DFT results

| Crystal | Symmetry | System | Functional | Remark | Result |
|---|---|---|---|---|---|
| amorphous In-Ga-Zn oxide (In:Ga:Zn = 1:1:2) | - | Zn atom (neighbours O at 1.88, 1.88 and 1.97 Å; nearest metal Zn at 2.84 Å; 2.76 Å from the defect) at an O vacancy (charge +2; the missing O was bonded to 1 In and 3 Zn; nearest metals In at 2.1 Å, Zn at 2.3 Å, Zn at 2.5 Å, Zn at 2.8 Å and Ga at 3.4 Å) | r2SCAN | not checked against measurements; a learned potential made the glass; without the cell's charged background, about 0.2 eV higher per unit of positive charge; with the core hole its sign may differ | initial-state Zn 1s core-level binding energy shift relative to the Zn average in the defect-free film 0.77 eV; initial-state Zn 1s core-level binding energy shift relative to the same atom in the defect-free structure 0.99 eV |
| single Sn atom inserted into an amorphous SiN:H network with 20 at.% H | - | charge +2, mean over cells' lowest sites | r2SCAN | the glass is a bond-switching model; the guest binds to a flaw of the glass in some cells | Bader partial charge of tin 1.29 e; total magnetic moment 0 μ_B |
| gas-phase reaction SiH4 → SiH3 + H | - | - | a collision-limit estimate on ωB97M(2)//PBE0-D3(BJ) with Lindemann falloff | not checked against measurements | log10 of the upper limit to the rate constant in s⁻¹ at 300 °C in 100 Pa of N2 -21.4 |
| tetragonal (P42/nmc) ZrO2 with Si on 6.25% of the cation sites and uncompensated vacancies on 3.12% of the O sites | - | stress-free, one quasi-random Zr30Si2O62 cell | r2SCAN+rVV10 | not checked against measurements | pseudocubic lattice parameter, shortest axis 5.058 angstrom; intermediate pseudocubic lattice parameter 5.067 angstrom; length of the longest pseudocubic cell edge 5.170 angstrom |
| gaseous PH2(OEt) | - | name: ethoxyphosphine | ωB97X-D3(BJ) | - | q_Hirshfeld(P) 0.14 e; q_Hirshfeld of each terminal H on the central P -0.02 e; Hirshfeld charge of the OEt ligand -0.10 e |
| RhBi3 | Pnma | r2SCAN structure, axes b < a < c | LAK | without dispersion, so weakly bound layers or chains may lie too far apart | mean Fermi velocity v_F 5.05 ×10⁵ m/s |
| cyclo[CH(SiH2)CHCHCHCH](ads) → C5H5(ads) + SiH2(ads) over Ni/Si-terminated NiSi (111) | - | - | optB88-vdW//rev-vdW-DF2 | not checked against measurements | Δ_rE for separately adsorbed species -0.38 eV |
| beta-gallium sesquioxide | - | tungsten incorporated on the gallium sublattice, on the Ga site with 6 O neighbours at a mean 2.00 Å, net spin 2 μB at charge +1 and 3 μB at charge 0 | HISS | such values missed their lab check | E_opt (vertical), electron photoionization to the conduction band from charge 0 1.85 eV |